hybrid DFT (HSE06) gives Cl incorporated on the O sublattice neighboring Ga incorporated on the Al sublattice in alpha-aluminum oxide (in its lowest form at each charge) (remark: the supercell may bias an open shell's anisotropy; not checked against measurements) a lowest principal value of the elastic dipole (positive if it expands the crystal) (charge +2, Fermi level at the valence band top) of 18.5 eV, a middle principal value of the elastic dipole (positive if it expands the crystal) (charge +2, Fermi level at the valence band top) of 22.4 eV and a highest principal value of the elastic dipole (positive if it expands the crystal) (charge +2, Fermi level at the valence band top) of 39.3 eV.
HSEsol gives Ta on Zr's site next to Y on Zr's site in monoclinic ZrO2 [P21/c] (in its lowest form at each charge) (remark: the supercell may bias an open shell's anisotropy; not checked against measurements) a lowest principal value of the elastic dipole (positive if it expands the crystal) (charge +1, Fermi level at the valence band top) of 0.4 eV, a middle principal value of the elastic dipole (positive if it expands the crystal) (charge +1, Fermi level at the valence band top) of 2.2 eV and a highest principal value of the elastic dipole (positive if it expands the crystal) (charge +1, Fermi level at the valence band top) of 3.9 eV.
DD-r2SCAN gives Si incorporated on the As sublattice neighboring an As vacancy in ZB gallium arsenide (in its lowest form at each charge) (remark: the pair may not be bound) a lowest principal value of the elastic dipole (positive if it expands the crystal) (charge -2, Fermi level at the valence band top) of -18.0 eV, a middle principal value of the elastic dipole (positive if it expands the crystal) (charge -2, Fermi level at the valence band top) of -16.5 eV and a highest principal value of the elastic dipole (positive if it expands the crystal) (charge -2, Fermi level at the valence band top) of -1.5 eV.
DFT (r2SCAN) predicts that Nb on Hf's site next to interstitial O in monoclinic HfO2 [P21/c] (in its lowest form at each charge) (remark: not checked against measurements) has a lowest principal value of the elastic dipole (positive if it expands the crystal) (charge -1, Fermi level at the valence band top) of -5.9 eV, a middle principal value of the elastic dipole (positive if it expands the crystal) (charge -1, Fermi level at the valence band top) of -2.6 eV and a highest principal value of the elastic dipole (positive if it expands the crystal) (charge -1, Fermi level at the valence band top) of 5.6 eV.
DFT (r2SCAN) gives Be on Ga's site next to interstitial Li in beta-Ga2O3 [C2/m] (in its lowest form at each charge) (remark: not checked against measurements) a lowest principal value of the elastic dipole (positive if it expands the crystal) (charge 0) of -7.2 eV, a middle principal value of the elastic dipole (positive if it expands the crystal) (charge 0) of -1.0 eV and a highest principal value of the elastic dipole (positive if it expands the crystal) (charge 0) of 9.0 eV.
DFT (PBEsol) predicts that a S interstitial in alpha-quartz germania [P3_121, #152] (in the lowest form on its migration path) (remark: a rival form or path lies close; not checked against measurements) has a lowest principal value of the elastic dipole (positive if it expands the crystal) (charge 0) of 1.9 eV, a middle principal value of the elastic dipole (positive if it expands the crystal) (charge 0) of 4.8 eV and a highest principal value of the elastic dipole (positive if it expands the crystal) (charge 0) of 8.6 eV.
hybrid DFT (HSE06) gives O incorporated on the N sublattice neighboring Sn incorporated on the Ga sublattice in wurtzite gallium nitride (in its lowest form at each charge) (remark: the pair may not be bound; not checked against measurements) a lowest principal value of the elastic dipole (positive if it expands the crystal) (charge +2, Fermi level at the valence band top) of 6.5 eV, a middle principal value of the elastic dipole (positive if it expands the crystal) (charge +2, Fermi level at the valence band top) of 12.0 eV and a highest principal value of the elastic dipole (positive if it expands the crystal) (charge +2, Fermi level at the valence band top) of 12.6 eV.
DD-r2SCAN predicts that Pb on Zn's site in wurtzite ZnO [P63mc] (in its lowest form at each charge) (remark: not checked against measurements) has a lowest principal value of the elastic dipole (positive if it expands the crystal) (charge +1, Fermi level at the valence band top) of 12.6 eV, a middle principal value of the elastic dipole (positive if it expands the crystal) (charge +1, Fermi level at the valence band top) of 13.8 eV and a highest principal value of the elastic dipole (positive if it expands the crystal) (charge +1, Fermi level at the valence band top) of 13.8 eV.
DD-r2SCAN predicts that As incorporated on the Si sublattice neighboring B incorporated on the C sublattice in 4H-silicon carbide (in its lowest form at each charge) (remark: not checked against measurements) has a lowest principal value of the elastic dipole (positive if it expands the crystal) (charge +1, Fermi level at the valence band top) of 4.6 eV, a middle principal value of the elastic dipole (positive if it expands the crystal) (charge +1, Fermi level at the valence band top) of 9.6 eV and a highest principal value of the elastic dipole (positive if it expands the crystal) (charge +1, Fermi level at the valence band top) of 14.2 eV.
DD-r2SCAN predicts that a substitutional Au impurity neighboring a substitutional In impurity in diamond cubic silicon (in its lowest form at each charge) has a lowest principal value of the elastic dipole (positive if it expands the crystal) (charge -1, Fermi level at the valence band top) of -0.8 eV, a middle principal value of the elastic dipole (positive if it expands the crystal) (charge -1, Fermi level at the valence band top) of 9.0 eV and a highest principal value of the elastic dipole (positive if it expands the crystal) (charge -1, Fermi level at the valence band top) of 17.4 eV.
DFT (r2SCAN) predicts that Al on Si's site next to interstitial Cu in α-quartz SiO2 [P3221] (in its lowest form at each charge) (remark: not checked against measurements) has a lowest principal value of the elastic dipole (positive if it expands the crystal) (charge 0) of 2.8 eV, a middle principal value of the elastic dipole (positive if it expands the crystal) (charge 0) of 3.6 eV and a highest principal value of the elastic dipole (positive if it expands the crystal) (charge 0) of 6.8 eV.